VZn in P4/mmm by r2SCAN meta-GGA => unscreened Drude plasma energy 3.65 eV, minimum Drude plasma frequency over polarization directions 3.43 eV, lowest plasmon frequency 15.72 eV, solar absorptance αs (opaque) 49 %, luminous transmittance of a 10 nm thick film 16 %, spectral width of the hyperbolic regime 0.00 eV
As1 Sc6 Se5 in C2/m by r2SCAN meta-GGA => unscreened Drude plasma energy 3.69 eV, minimum Drude plasma frequency over polarization directions 3.12 eV, lowest plasmon frequency 10.67 eV, plasmonic figure of merit −ε′/ε″ at 633 nm 0.56, solar absorptance αs (opaque) 46 %, luminous transmittance of a 10 nm thick film 80 %
Cu1 Ga1 In1 in P4_2/mmc by r2SCAN meta-GGA => unscreened Drude plasma energy 8.50 eV, minimum Drude plasma frequency over polarization directions 8.36 eV, lowest plasmon frequency 12.96 eV, plasmonic figure of merit −ε′/ε″ at 633 nm 0.61, solar absorptance αs (opaque) 21 %, luminous transmittance of a 10 nm thick film 14 %
Sr2AgGa4Sn3 in P-4m2 by r2SCAN meta-GGA => unscreened Drude plasma energy 4.03 eV, minimum Drude plasma frequency over polarization directions 1.31 eV, lowest plasmon frequency 12.26 eV, plasmonic figure of merit −ε′/ε″ at 633 nm 0.18, solar absorptance αs (opaque) 38 %, luminous transmittance of a 10 nm thick film 21 %
La1 Sc2 Se4 Y1 in P2/m by r2SCAN meta-GGA => unscreened Drude plasma energy 5.19 eV, minimum Drude plasma frequency over polarization directions 5.02 eV, lowest plasmon frequency 16.58 eV, plasmonic figure of merit −ε′/ε″ at 633 nm 1.1, solar absorptance αs (opaque) 39 %, luminous transmittance of a 10 nm thick film 75 %
C4 La3 Ni1 in C2/m by r2SCAN meta-GGA => unscreened Drude plasma energy 3.22 eV, minimum Drude plasma frequency over polarization directions 2.69 eV, lowest plasmon frequency 13.12 eV, plasmonic figure of merit −ε′/ε″ at 633 nm 0.46, solar absorptance αs (opaque) 47 %, luminous transmittance of a 10 nm thick film 48 %
TiTaSn in I4/mmm by r2SCAN meta-GGA => unscreened Drude plasma energy 3.08 eV, lowest plasmon frequency 18.10 eV, solar absorptance αs (opaque) 45 %, luminous transmittance of a 10 nm thick film 28 %, spectral width of the hyperbolic regime 0.00 eV, mean ε2 over 800–2500 nm (interband only, no Drude term) 41
B1 Mg2 in R-3m by r2SCAN meta-GGA => unscreened Drude plasma energy 5.98 eV, minimum Drude plasma frequency over polarization directions 5.23 eV, lowest plasmon frequency 5.19 eV, plasmonic figure of merit −ε′/ε″ at 633 nm 1.0, solar absorptance αs (opaque) 18 %, luminous transmittance of a 10 nm thick film 22 %
Sc6IrPd5 in Cmmm by r2SCAN meta-GGA => unscreened Drude plasma energy 5.61 eV, minimum Drude plasma frequency over polarization directions 5.44 eV, lowest plasmon frequency 10.93 eV, plasmonic figure of merit −ε′/ε″ at 633 nm 0.70, solar absorptance αs (opaque) 38 %, luminous transmittance of a 10 nm thick film 54 %
P1 Sb2 Sc4 Se1 in P2/m by r2SCAN meta-GGA => unscreened Drude plasma energy 3.53 eV, minimum Drude plasma frequency over polarization directions 3.34 eV, lowest plasmon frequency 16.71 eV, solar absorptance αs (opaque) 59 %, luminous transmittance of a 10 nm thick film 37 %, spectral width of the hyperbolic regime 0.00 eV
ScMoNi6 in Pmm2 by r2SCAN meta-GGA => unscreened Drude plasma energy 3.08 eV, minimum Drude plasma frequency over polarization directions 2.94 eV, lowest plasmon frequency 9.76 eV, plasmonic figure of merit −ε′/ε″ at 633 nm 0.11, solar absorptance αs (opaque) 37 %, luminous transmittance of a 10 nm thick film 15 %
Sc2 Te4 Y1 in C2/m by r2SCAN+rVV10 => unscreened Drude plasma energy 1.94 eV, minimum Drude plasma frequency over polarization directions 1.10 eV, lowest plasmon frequency 15.94 eV, solar absorptance αs (opaque) 70 %, luminous transmittance of a 10 nm thick film 50 %, spectral width of the hyperbolic regime 0.00 eV
Ba1 Ge1 P1 Pt3 in Cmcm by r2SCAN meta-GGA => unscreened Drude plasma energy 3.32 eV, minimum Drude plasma frequency over polarization directions 2.52 eV, lowest plasmon frequency 11.76 eV, solar absorptance αs (opaque) 53 %, luminous transmittance of a 10 nm thick film 30 %, spectral width of the hyperbolic regime 0.00 eV
Al13 Au9 Ba4 in P-6m2 by r2SCAN meta-GGA => unscreened Drude plasma energy 3.73 eV, minimum Drude plasma frequency over polarization directions 2.55 eV, lowest plasmon frequency 12.21 eV, plasmonic figure of merit −ε′/ε″ at 633 nm 0.57, solar absorptance αs (opaque) 36 %, luminous transmittance of a 10 nm thick film 32 %
Co2 Se1 in Cmcm by r2SCAN+rVV10 => unscreened Drude plasma energy 3.80 eV, minimum Drude plasma frequency over polarization directions 2.21 eV, lowest plasmon frequency 18.64 eV, plasmonic figure of merit −ε′/ε″ at 633 nm 0.12, solar absorptance αs (opaque) 45 %, luminous transmittance of a 10 nm thick film 25 %
Pd6ZnSb in P4/mmm by r2SCAN meta-GGA => unscreened Drude plasma energy 3.93 eV, minimum Drude plasma frequency over polarization directions 3.61 eV, plasmonic figure of merit −ε′/ε″ at 633 nm 0.31, solar absorptance αs (opaque) 36 %, luminous transmittance of a 10 nm thick film 19 %, spectral width of the hyperbolic regime 0.00 eV
Cu1 Pd1 Te4 in P2/m by r2SCAN+rVV10 => unscreened Drude plasma energy 4.60 eV, minimum Drude plasma frequency over polarization directions 2.95 eV, lowest plasmon frequency 16.62 eV, plasmonic figure of merit −ε′/ε″ at 633 nm 0.38, solar absorptance αs (opaque) 39 %, luminous transmittance of a 10 nm thick film 30 %
Cu1 Ge1 Sc1 in P-62m by r2SCAN meta-GGA => unscreened Drude plasma energy 1.83 eV, minimum Drude plasma frequency over polarization directions 1.46 eV, lowest plasmon frequency 16.03 eV, solar absorptance αs (opaque) 50 %, luminous transmittance of a 10 nm thick film 24 %, spectral width of the hyperbolic regime 0.00 eV
NbNiGa in P63/mmc by r2SCAN meta-GGA => unscreened Drude plasma energy 4.75 eV, minimum Drude plasma frequency over polarization directions 2.96 eV, lowest plasmon frequency 19.04 eV, solar absorptance αs (opaque) 42 %, luminous transmittance of a 10 nm thick film 22 %, spectral width of the hyperbolic regime 0.00 eV
Nb1 Pd5 Zn1 in P4/mmm by r2SCAN meta-GGA => unscreened Drude plasma energy 3.75 eV, minimum Drude plasma frequency over polarization directions 2.82 eV, lowest plasmon frequency 9.45 eV, solar absorptance αs (opaque) 42 %, luminous transmittance of a 10 nm thick film 10 %, spectral width of the hyperbolic regime 0.00 eV
TaNb2B2 in P4/mbm by r2SCAN meta-GGA => unscreened Drude plasma energy 4.66 eV, minimum Drude plasma frequency over polarization directions 4.17 eV, lowest plasmon frequency 22.36 eV, solar absorptance αs (opaque) 43 %, luminous transmittance of a 10 nm thick film 19 %, spectral width of the hyperbolic regime 0.00 eV
Ga2 In1 La2 in P4/mbm by r2SCAN meta-GGA => unscreened Drude plasma energy 2.71 eV, lowest plasmon frequency 12.38 eV, plasmonic figure of merit −ε′/ε″ at 633 nm 0.04, solar absorptance αs (opaque) 42 %, luminous transmittance of a 10 nm thick film 20 %, spectral width of the hyperbolic regime 0.00 eV
Ag3Te in Pm-3m by r2SCAN meta-GGA => unscreened Drude plasma energy 5.75 eV, lowest plasmon frequency 12.21 eV, threshold photon energy ħω_ib for interband absorption 0.85 eV, solar absorptance αs (opaque) 45 %, luminous transmittance of a 10 nm thick film 16 %, mean ε2 over 800–2500 nm (interband only, no Drude term) 2.9
Hf3 N8 Sc1 Zr3 in R-3m by r2SCAN meta-GGA => unscreened Drude plasma energy 5.42 eV, minimum Drude plasma frequency over polarization directions 5.36 eV, lowest plasmon frequency 14.64 eV, solar absorptance αs (opaque) 46 %, luminous transmittance of a 10 nm thick film 77 %, spectral width of the hyperbolic regime 0.00 eV